DFT results

We ran PBEsol on CaNi3Cu2 (P6/mmm) and found that its density of electronic states g(E) within roughly 0.4 eV on either side of the Fermi level is 0.960 states/eV per atom.

We ran MACE-MPA-0 (machine-learned potential) on Ni4Au2Sn7 (C2/m) and found that its G_VRH is 37.34 GPa, its Hill-averaged Young's modulus is 98.06 GPa, its ν_VRH is 0.313, its polycrystalline longitudinal elastic wave velocity v_l is 3.838 km s⁻¹, its polycrystalline shear wave velocity is 2.002 km s⁻¹ and its elastic-constant Debye temperature T_D is 245.6 K.

When the (001) LaBi2Sb2 surface (Cmcm) (7.1 Å thin film) is calculated with r2SCAN, the E_vac − E_F is 3.94 eV.

When the (100) surface of ScFe4P2 (P42/mnm) (10.2 Å film) is calculated with HISS, the density of electronic states g(E) within roughly 0.2 eV on either side of the Fermi level is 0.247 states/eV per atom, the electron spin polarization in an energy window around E_F is -7.72 % and the largest on-site spin moment is 3.104 μB.